{"formula": "In2Nb3ScC2", "sg": "No. 156", "xc": "PBEsol", "electron–phonon coupling constant times mean square phonon energy [meV²]": 192, "ωln [meV]": 22.9}
{"formula": "PbPdRhSc", "sg": "No. 216", "case": "temperature: 300", "xc": "self-consistent phonons (a learned potential corrected by PBEsol, on DFT's structure as the potential relaxed it when warm)", "lowest static phonon frequency in the supercell at 300 K from SCPH with a PBEsol-corrected machine-learning potential [1/cm]": -14, "static-limit frequency of the softest cell-doubling zone-boundary mode at 300 K from SCPH with a PBEsol-corrected interatomic potential [1/cm]": 40, "lowest static ω_opt(Γ) (SCPH, 300 K, PBEsol-corrected potential) [1/cm]": 94, "anharmonicity measure σ at 300 K (SCPH, PBEsol-corrected potential)": 0.36, "V_atom (300 K, SCPH, PBEsol-corrected machine-learned force field) [A^3/atom]": 17.59, "temperature above which SCPH gives no imaginary phonon modes (PBEsol-corrected potential) [K]": 710}
{"formula": "YGeAsO6", "sg": "No. 149", "xc": "HSE06", "atomic volume [A^3/atom]": 11.2}
{"formula": "PbIn2Ni3", "sg": "No. 191", "xc": "r²SCAN+rVV10", "ρ_calc [g cm⁻³]": 9.84, "energy relative to competing phases [meV/atom]": 17, "atomization energy per atom [eV atom⁻¹]": 3.98, "density of states at the Fermi level [per eV per atom]": 0.62}
{"formula": "Pb3AuBa", "sg": "No. 129", "xc": "r2SCAN", "highest zone-centre vibrational wavenumber excluding the longitudinal-optical (LO) shift [1/cm]": 116, "lowest optical phonon frequency [1/cm]": 18, "ν(Ba) for oscillation in unison with its own images [1/cm]": 53}
{"formula": "LaTeCl", "sg": "No. 129", "xc": "an independent-particle absorption spectrum (r²SCAN+D4, shifted to HSE06's gap)", "remark": "0.58 eV above the gap", "absorption onset (α = 1 μm⁻¹) [eV]": 1.80}
{"formula": "Sr2H2IBr", "sg": "P4mm", "xc": "r2SCAN", "pressure derivative of the average refractive index (dn/dP) [10⁻³ per GPa]": 32.67, "largest stress-optical coefficient [per TPa]": 18.66, "maximum acousto-optical figure of merit n⁶p²/(ρv³) for longitudinal sound waves [10⁻¹⁵ s³/kg]": 72.2}
{"formula": "Al2Mo3Si4", "sg": "No. 21", "xc": "r2SCAN", "lowest optical phonon frequency [1/cm]": 139, "highest zone-centre vibrational wavenumber excluding the longitudinal-optical (LO) shift [1/cm]": 431, "root mean square phonon frequency ω_rms [1/cm]": 291}
{"formula": "molybdenum dioxydifluoride (MoO2F2)", "sg": "No. 146", "xc": "r2SCAN", "E_f [eV atom⁻¹]": -2.38, "measured": "MoO2F2 (phase not stated): formation enthalpy -1200 kJ/mol (298 K)"}
{"formula": "cubic K2LiAlF6", "sg": "Fm-3m", "xc": "r2SCAN", "optical permittivity ε_opt": 2.03, "min ω_opt(Γ) [1/cm]": 125, "highest Γ-point phonon frequency including LO–TO splitting [1/cm]": 653}
{"formula": "Zn3Pd2Sr", "sg": "No. 191", "xc": "r2SCAN", "net spin moment [μ_B/atom]": 0.00}
{"formula": "AlNaSi2C3", "sg": "No. 194", "xc": "r²SCAN+rVV10", "atomic volume [A^3/atom]": 11.4}
{"formula": "BaIr4As12", "sg": "Im-3", "xc": "r2SCAN", "net spin moment [μ_B/atom]": 0.00}
{"formula": "InRbP2S6", "sg": "No. 149", "xc": "HSE06", "atomic volume [A^3/atom]": 28.6}
{"formula": "ZrBa2TeO6", "sg": "No. 160", "xc": "r2SCAN", "net spin moment [μ_B/atom]": 0.00}
{"formula": "antifluorite rubidium(I) oxide", "xc": "r2SCAN", "ρ_calc [g cm⁻³]": 4.04, "energy relative to competing phases [meV/atom]": -142, "atomization energy per atom [eV atom⁻¹]": 2.50, "measured": "density 4 g/cm³, cohesive energy 2.57 eV per atom"}
{"formula": "Li2ZnI4", "sg": "Pmn21", "xc": "r²SCAN+rVV10", "εs": 5.2}
{"formula": "cesium hexabromobismuthate(III) (Cs3BiBr6)", "sg": "No. 14", "xc": "r²SCAN+rVV10", "atomic volume [A^3/atom]": 42.7}
{"formula": "Ca3ErGa2", "sg": "Pmc21", "xc": "PBEsol", "average linear CTE at 300 K from full quasi-harmonic PBEsol calculations [10⁻⁶/K]": 17.3, "fraction of the positive expansion contribution compensated by NTE modes (mode Grüneisen parameter γi < 0) at 300 K, calculated with PBEsol [%]": 0.0}
{"formula": "Zn8BN", "sg": "P3m1", "xc": "r2SCAN", "minimum principal-axis plasma energy ħω_p,min [eV]": 0.78, "solar absorptance of a flat surface [%]": 29, "plasmonic FOM (−Re ε/Im ε) at 532 nm": 0.06, "reflectance R at λ = 532 nm [%]": 68, "visible light transmission (VLT) at 10 nm film thickness [%]": 9, "absolute reflectance anisotropy between polarizations at 532 nm [points]": 5}
{"formula": "PdNa2H3", "sg": "No. 71", "xc": "linear response in PBEsol", "λep": 0.44}
{"formula": "Cd3Se2Br2", "sg": "Pmc21", "xc": "r²SCAN+D4", "electron effective mass for density of states calculations [m0]": 0.21, "minimum energy separation to the next conduction band for states near the CBM [eV]": 1.15, "electron effective mass in the lightest direction [m0]": 0.18, "heaviest principal electron mass [m0]": 0.29, "energy separation to the next conduction band at the CBM [eV]": 1.33, "hole DOS mass [m0]": 1.45}
{"formula": "Ta2SrNa2O7", "sg": "No. 139", "xc": "PBE0", "net spin moment [μ_B/atom]": 0.00}
{"formula": "Al2Ga2Na", "sg": "No. 164", "xc": "r2SCAN", "net spin moment [μ_B/atom]": 0.00}